With r²SCAN, we obtain for 3C-SiC:Te (F-43m, 0.926% of C sites, [Te] = 4.5×10²⁰ cm⁻³) (periodic array of neutral dopants, at the undoped r2SCAN lattice, no spin-orbit coupling) (remark: not checked against measurements) a Fermi level above the conduction band edge (undoped host with as many electrons in jellium) of 0.468 eV.
With LAK on r2SCAN geometries, we obtain for β-Ga2O3 (C2/m) with F on 2.78% of the O sites (1.6×10²¹ cm⁻³) (periodic array of neutral dopants, site beside 3 Ga (1 of them tetrahedral), at the undoped r2SCAN lattice, site symmetry m, no spin-orbit coupling) (remark: not checked against measurements; another form is close in energy, and other methods may prefer it) a Fermi level above the conduction band edge (undoped host with as many electrons in rigid bands) of 1.339 eV and a density of states at the Fermi level (undoped host with as many electrons in rigid bands) of 2.3e+21 per eV per cm³.
With LAK on r2SCAN geometries, we obtain for SiGe (F-43m) with P on 3.7% of the Ge sites (8.7×10²⁰ cm⁻³) (ordered alloy, periodic array of neutral dopants, at the undoped r2SCAN lattice, no spin-orbit coupling) (remark: not checked against measurements; the Fermi level is uncertain) a Fermi level above the conduction band edge of 0.239 eV.
With TASK on r2SCAN geometries, we obtain for F-43m SiGe containing 2.2×10²⁰ cm⁻³ of Sb_Ge defects (0.926% of Ge sites) (ordered alloy, periodic array of neutral dopants, at the undoped r2SCAN lattice, no spin-orbit coupling) (remark: not checked against measurements) a Fermi level above the conduction band edge (undoped host with as many electrons in rigid bands) of 0.104 eV and a density of states at the Fermi level (undoped host with as many electrons in rigid bands) of 3.1e+21 per eV per cm³.
With TASK on r2SCAN geometries, we obtain for InGaZnO4:Sn (R3m) at a doping concentration of 4.9×10²⁰ cm⁻³ (4% of In replaced) (crystal with Ga and Zn in separate layers, periodic array of neutral dopants, at the undoped r2SCAN lattice, no spin-orbit coupling) (remark: not checked against measurements) a Fermi level above the conduction band edge of 0.707 eV.
With r²SCAN, we obtain for ZnO (P63mc) with Si on 2.78% of the Zn sites (1.2×10²¹ cm⁻³) (periodic array of neutral dopants, at the undoped r2SCAN lattice, no spin-orbit coupling) (remark: not checked against measurements) a Fermi level above the conduction band edge (undoped host with as many electrons in jellium) of 1.691 eV.
Calculations on GaN (P63mc) with Se on 2.78% of the N sites (1.2×10²¹ cm⁻³) (periodic array of neutral dopants, at the undoped r2SCAN lattice, no spin-orbit coupling) with r²SCAN (remark: not checked against measurements) yield a Fermi level above the conduction band edge (undoped host with as many electrons in jellium) of 1.343 eV.
With r²SCAN, we obtain for InAs (F-43m) with Te on 3.7% of the As sites (6.6×10²⁰ cm⁻³) (periodic array of neutral dopants, at the undoped r2SCAN+rVV10 lattice, no spin-orbit coupling) (remark: not checked against measurements) a Fermi level above the conduction band edge (undoped host with as many electrons in rigid bands) of 1.344 eV and a density of states at the Fermi level (undoped host with as many electrons in rigid bands) of 3.5e+21 per eV per cm³.
Calculations on Si3Ge in the P-4m2 structure with 2.08% substitution of Si by Te (7.5×10²⁰ cm⁻³) (ordered alloy, periodic array of neutral dopants, site beside 2 Si and 2 Ge, at the undoped r2SCAN lattice, site symmetry mm2, no spin-orbit coupling) with r²SCAN (remark: not checked against measurements; another form is close in energy, and other methods may prefer it; the sampled k-points may miss some valleys) yield a Fermi level above the conduction band edge (undoped host with as many electrons in jellium) of 0.534 eV.
With r²SCAN, we obtain for SnO2:Ta (P42/mnm, 6.25% of the Sn sublattice, [Ta] = 1.7×10²¹ cm⁻³) (periodic array of neutral dopants, at the undoped r2SCAN lattice, no spin-orbit coupling) (remark: not checked against measurements; the Fermi level is uncertain) a Fermi level above the conduction band edge of 1.426 eV.
Calculations on InGaZnO4 (space group R3m) doped with 1.4×10²¹ cm⁻³ Si on 11.1% of the Zn sites (crystal with Ga and Zn in separate layers, periodic array of neutral dopants, at the undoped r2SCAN lattice, no spin-orbit coupling) with HSE06 on r2SCAN geometries (remark: not checked against measurements) yield a Fermi level above the conduction band edge of 1.982 eV.
Calculations on P63mc ZnO containing 2.6×10²¹ cm⁻³ of Nb_Zn substitutional defects (6.25% of Zn sites) (periodic array of neutral dopants, at the undoped r2SCAN lattice, no spin-orbit coupling) with LAK on r2SCAN geometries (remark: not checked against measurements) yield a Fermi level above the conduction band edge (undoped host with as many electrons in rigid bands) of 1.737 eV and a density of states at the Fermi level (undoped host with as many electrons in rigid bands) of 3.3e+21 per eV per cm³.
Calculations on As-doped 4H-SiC (P6₃mc, 1.0×10²¹ cm⁻³, 2.08% of C sites substituted) (periodic array of neutral dopants, site beside 4 Si (hexagonal), at the undoped r2SCAN lattice, site symmetry 3m, no spin-orbit coupling) with LAK on r2SCAN geometries (remark: not checked against measurements; another form is close in energy, and other methods may prefer it; the Fermi level is uncertain) yield a Fermi level above the conduction band edge of 0.297 eV.
Calculations on ZnO (P63mc) with Hf on 6.25% of the Zn sites (2.6×10²¹ cm⁻³) (periodic array of neutral dopants, at the undoped r2SCAN lattice, no spin-orbit coupling) with TASK on r2SCAN geometries (remark: not checked against measurements) yield a Fermi level above the conduction band edge of 2.331 eV.
Calculations on Si3Ge (P-4m2) with Sb on 12.5% of the Ge sites (1.5×10²¹ cm⁻³) (ordered alloy, periodic array of neutral dopants, at the undoped r2SCAN lattice, no spin-orbit coupling) with r²SCAN (remark: not checked against measurements; the sampled k-points may miss some valleys) yield a Fermi level above the conduction band edge (undoped host with as many electrons in jellium) of 0.534 eV.
With TASK on r2SCAN geometries, we obtain for GaN (P63mc) with Te on 2.78% of the N sites (1.2×10²¹ cm⁻³) (periodic array of neutral dopants, at the undoped r2SCAN lattice, no spin-orbit coupling) (remark: not checked against measurements) a Fermi level above the conduction band edge (undoped host with as many electrons in jellium) of 1.334 eV.
With HSE06 on r2SCAN geometries, we obtain for InGaZnO4 (space group R3m) doped with 3.1×10²¹ cm⁻³ Sn on 25% of the In sites (crystal with Ga and Zn in separate layers, periodic array of neutral dopants, at the undoped r2SCAN lattice, no spin-orbit coupling) (remark: not checked against measurements) a Fermi level above the conduction band edge (undoped host with as many electrons in rigid bands) of 2.006 eV and a density of states at the Fermi level (undoped host with as many electrons in rigid bands) of 3.2e+21 per eV per cm³.
Calculations on P63mc ZnO containing 2.6×10²¹ cm⁻³ of In_Zn substitutional defects (6.25% of Zn sites) (periodic array of neutral dopants, at the undoped r2SCAN lattice, no spin-orbit coupling) with r²SCAN (remark: not checked against measurements; the Fermi level is uncertain) yield a Fermi level above the conduction band edge of 1.710 eV.
Calculations on InGaZnO4:Ge (R3m) at a doping concentration of 7.7×10²⁰ cm⁻³ (6.25% of Ga replaced) (crystal with Ga and Zn in separate layers, periodic array of neutral dopants, at the undoped r2SCAN lattice, no spin-orbit coupling) with LAK on r2SCAN geometries (remark: not checked against measurements) yield a Fermi level above the conduction band edge (undoped host with as many electrons in jellium) of 0.973 eV.
With r²SCAN, we obtain for InGaZnO4 (R3m) with Ti on 25% of the In sites (3.1×10²¹ cm⁻³) (crystal with Ga and Zn in separate layers, periodic array of neutral dopants, at the undoped r2SCAN lattice, no spin-orbit coupling) (remark: not checked against measurements; dopant states pin the Fermi level, so the carrier count is an estimate) a Fermi level above the conduction band edge (undoped host with as many electrons in rigid bands) of 0.814 eV and a density of states at the Fermi level (undoped host with as many electrons in rigid bands) of 1.2e+21 per eV per cm³.
Calculations on substitutional Ge_(1−x)Bi_x (Fd-3m, x = 3.12%, [Bi] = 1.4×10²¹ cm⁻³) (periodic array of neutral dopants, at the undoped r2SCAN lattice, no spin-orbit coupling, conduction band edge taken at L) with TASK on r2SCAN geometries (remark: not checked against measurements) yield a Fermi level above the conduction band edge (undoped host with as many electrons in rigid bands) of 0.564 eV and a density of states at the Fermi level (undoped host with as many electrons in rigid bands) of 6.5e+21 per eV per cm³.
Calculations on Ge (Fd-3m) with Bi on 1.85% of the Ge sites (8.1×10²⁰ cm⁻³) (periodic array of neutral dopants, at the undoped r2SCAN lattice, no spin-orbit coupling, conduction band edge taken at L) with HSE06 on r2SCAN geometries (remark: not checked against measurements; the sampled k-points may miss some valleys) yield a Fermi level above the conduction band edge (undoped host with as many electrons in jellium) of 0.435 eV.
With LAK on r2SCAN geometries, we obtain for P6_3mc ZnO with a substitutional Ga_Zn concentration of 5.9×10²⁰ cm⁻³ (1.39% of Zn sites) (periodic array of neutral dopants, at the undoped r2SCAN lattice, no spin-orbit coupling) (remark: not checked against measurements) a Fermi level above the conduction band edge (undoped host with as many electrons in jellium) of 0.836 eV.
With r²SCAN, we obtain for P-doped 3C-SiC (F-43m) with 3.12% of the C sites substituted (1.5×10²¹ cm⁻³) (periodic array of neutral dopants, at the undoped r2SCAN lattice, no spin-orbit coupling) (remark: not checked against measurements) a Fermi level above the conduction band edge (undoped host with as many electrons in rigid bands) of 0.643 eV and a density of states at the Fermi level (undoped host with as many electrons in rigid bands) of 4e+21 per eV per cm³.